{"formula": "AuTlI4", "sg": "No. 12", "case": "at 1 GPa", "xc": "HSEsol", "energy at which optical absorption first reaches 10 per micrometre [eV]": 1.513, "reflectance (589 nm) [%]": 36.12, "refractive index at 589 nm": 2.494, "extinction coefficient k at 589 nm": 1.846, "refractive index at 193 nm": 1.536, "extinction coefficient k at 193 nm": 1.709}